Calculated properties

r2SCAN+rVV10 with HSE06 band edges predicts that WS$_{2}$(0001) [P6$_{3}$/mmc] on a GeSb$_{2}$Te$_{4}$(0001) [R$\bar{3}$m] substrate (remark: this method missed its lab check) has a CBO (film − the substrate) of 0.49 eV. r2SCAN+rVV10 with HSE06 band edges predicts that CsPbCl$_{3}$(110) [Pm$\bar{3}$m] on a Gd$_{2}$O$_{3}$(110) [Ia$\bar{3}$] substrate (remark: 4f levels left out; this method missed its lab check) has a CBO (film − the substrate) of -2.44 eV. r2SCAN+rVV10 with HSE06 band edges predicts that PbS(100) [Fm$\bar{3}$m] on a BN(0001) [P6$_{3}$/mmc] substrate has a CBO (film − the substrate) of -2.83 eV. r2SCAN+rVV10 with HSE06 band edges predicts that F-43m AlSb(110) on R-3 Ba2BiSbO6(10-14) (remark: this method missed its lab check) has a CBO (film − the substrate) of 0.45 eV. r2SCAN+rVV10 with HSE06 band edges gives Bi$_{2}$O$_{2}$Se(103) [I4/mmm] on a RbO(001) [Immm] substrate a CBO (film − the substrate) of -3.28 eV. r2SCAN+rVV10 with HSE06 band edges predicts that PbS(100) [Fm$\bar{3}$m] on a ZrO$_{2}$(001) [P4$_{2}$/nmc] substrate (remark: this method missed its lab check) has a CBO (film − the substrate) of -0.94 eV. r2SCAN+rVV10 with HSE06 band edges predicts that BN(100) [F$\bar{4}$3m] on a TlBiS$_{2}$(01$\bar{1}$2) [R$\bar{3}$m] substrate (remark: this method missed its lab check) has a CBO (film − the substrate) of 1.94 eV. r2SCAN+rVV10 with HSE06 band edges predicts that Bi$_{2}$O$_{2}$Se(101) [I4/mmm] on a CaF$_{2}$(111) [Fm$\bar{3}$m] substrate has a CBO (film − the substrate) of -3.67 eV.